Calculated properties

compound & system & method & remark & result \\
\hline
interstitial H in the Al$_{2}$O$_{3}$/Ge(001) interface region & 2.2 Å into the Ge from interface 2, the lower (001) face of Ge against Al2O3, bonded to 1 O at charge +1, bonded to 1 Ge at charge -1, Fermi level at the VBM of Ge, against H2 molecules & HSE & one site in one model; not checked against measurements & formation energy (charge 0) 1.24 eV; formation energy (charge -1) 1.50 eV \\
Hf(NH2)CpCl adsorbed on Hf/N-terminated HfN(100) & - & optB88-vdW//rev-vdW-DF2 & the same calculation in rev-vdW-DF2 missed its lab check & formation energy (against Hf(s), CH4(g), HCl(g), NH3(g) and H2(g)) -0.09 eV \\
Ti(cyclo[CCHCHCHCH])Cp adsorbed on Si/Ti-terminated C54-TiSi2(131) (axes a < b < c) & - & r²SCAN+rVV10//rev-vdW-DF2 & the same calculation in rev-vdW-DF2 missed its lab check; an adsorbate's ring lies on the surface, and has nearly left its metal & formation energy (against Ti(s), CH4(g) and H2(g)) 8.95 eV \\
C2H5 adsorbed on Ir(111) precovered with 1.9 (MeCp) per nm² & 1.61 nm² cell & optB88-vdW//rev-vdW-DF2 & the same calculation in rev-vdW-DF2 missed its lab check on clean surfaces & formation energy (against CH4(g) and H2(g)) 0.76 eV \\
CF on N-precovered Ru(0001) (5.9 N/nm²) & 1.02 nm² surface supercell & rev-vdW-DF2 & this method missed its lab check on clean surfaces & formation energy (against CH4(g), HF(g) and H2(g)) 1.57 eV; change in adsorption energy from the clean surface (positive if weaker) 0.53 eV \\
O adatom on Rh(211) with 1.7 MeCp per nm² preadsorbed & 1.78 nm² surface supercell & optB88-vdW//rev-vdW-DF2 & the same calculation in rev-vdW-DF2 missed its lab check on clean surfaces; the layer has a lower arrangement that the search missed & formation energy (against H2O(g) and H2(g)) 0.01 eV \\
O interstitial near the amorphous SiO$_{2}$/amorphous InGaZnO$_{4}$ interface & 5.7 Å into the amorphous InGaZnO4 from interface 1, bonded to 1 In + 1 O + 1 Zn at charge +2, bonded to 2 Ga + 1 In + 1 Zn at charge -2, Fermi level at the VBM of amorphous InGaZnO4, against O2 molecules & r²SCAN & one site in one model; includes a wider rearrangement of the stack; the defect moves or rebonds away from this site; not converged with the cell's size; its depth differs with its charge; not checked against measurements & formation energy (charge -2) 3.10 eV \\
O-site N near the a-HfO$_{2}$/a-InGa$_{3}$Zn$_{2}$O$_{8}$ interface & 2.3 Å into the amorphous InGa3Zn2O8 from interface 1, at a site bonded to 2 Ga + 1 In, Fermi level at the VBM of amorphous InGa3Zn2O8, against N2 molecules and O2 molecules & HISS & one site in one model; includes a wider rearrangement of the stack; not checked against measurements & formation energy (charge 0) 4.13 eV \\
SiH$_{3}$SiH$_{2}$SiH$_{2}$ on the Si-terminated CoSi$_{2}$(111) surface with a precoverage of 3.4 EtCp per nm² & 1.49 nm² surface supercell & RPBE//rev-vdW-DF2 & the same calculation in rev-vdW-DF2 missed its lab check on clean surfaces; the layer has a lower arrangement that the search missed & formation energy (against SiH4(g) and H2(g)) 1.59 eV \\
adsorbed Zr(C$_{2}$H$_{4}$)Br$_{3}$ on the Al-terminated ZrAl$_{3}$(110) slab in the D0₂₃ structure & - & optB88-vdW//rev-vdW-DF2 & the same calculation in rev-vdW-DF2 missed its lab check & formation energy (against Zr(s), HBr(g), CH4(g) and H2(g)) -5.24 eV \\
CH2CCHCHCHCHCC adsorbed on Al/Cu-terminated θ-CuAl2(101) & - & r²SCAN+rVV10//rev-vdW-DF2 & the same calculation in rev-vdW-DF2 missed its lab check & formation energy (against CH4(g) and H2(g)) 11.55 eV \\
SiHI$_{2}$ on the CO-modified Mo$_{3}$Si(110) slab (silicon termination, initial CO surface density 3.0 per nm²) & 1.35 nm² surface supercell & r²SCAN+rVV10//rev-vdW-DF2 & the same calculation in rev-vdW-DF2 missed its lab check on clean surfaces & formation energy (against HI(g), SiH4(g) and H2(g)) -3.34 eV \\